We ran r2SCAN+U on Zn3CuRb4F12 (I4/mmm, no. 139) and found that its energy separation between the spin-up and spin-down valence band maxima is 0.27 eV and its opposite-spin conduction band edge above the CBM is 2.06 eV.
We ran r2SCAN+rVV10 on C5H9N2O8Yb (C2221, no. 20) and found that its energy separation between the spin-up and spin-down valence band maxima is 0.25 eV and its opposite-spin conduction band edge above the CBM is 3.70 eV.
We ran r2SCAN+U+rVV10 on MnCuKCl6 (C2, no. 5) and found that its energy separation between the spin-up and spin-down valence band maxima is 0.22 eV and its opposite-spin conduction band edge above the CBM is 0.41 eV.
When FeBPO6H2 (P3221, no. 154) is calculated with r2SCAN+U, the energy separation between the spin-up and spin-down valence band maxima is 1.30 eV and the opposite-spin conduction band edge above the CBM is 0.50 eV.
We ran r2SCAN+U+rVV10 on VPaI6 (P-31m, no. 162) and found that its energy separation between the spin-up and spin-down valence band maxima is 1.30 eV and its opposite-spin conduction band edge above the CBM is 0.25 eV.
When K3CmF8 (I4/mmm) is calculated with r²SCAN, the energy separation between the spin-up and spin-down valence band maxima is 0.34 eV and the opposite-spin conduction band edge above the CBM is 2.52 eV.
When MoInBa2O6 (R-3m, no. 166) is calculated with r2SCAN+U, the energy separation between the spin-up and spin-down valence band maxima is 1.93 eV and the opposite-spin conduction band edge above the CBM is 0.52 eV.
We ran r2SCAN+rVV10 on NpRa2S6 (P42/nmc, no. 137) and found that its energy separation between the spin-up and spin-down valence band maxima is 0.23 eV and its opposite-spin conduction band edge above the CBM is 0.67 eV.